Simulation summary

Crystal	Space group	Method	Tl–Br nearest-neighbor distance [Å]	Cs–Br nearest-neighbor distance [Å]
CsTl<sub>3</sub>Br<sub>4</sub>	No. 65	r2SCAN+rVV10	3.28	3.48